According to HSEsol, TaRu2 (I41/amd) has an average DOS within approximately ±0.4 eV of the Fermi level of 0.718 states/eV per atom.